DFT results

We ran r2SCAN+rVV10 on NH3 adsorbate on NH2/NH-terminated β-Si3N4(10-10) (4.5 NH2 nm⁻², 4.5 NH nm⁻²) (coverage 0.76 per nm², intact) (remark: not checked against measurements) and found that its adsorption energy (negative if bound) is -0.40 eV.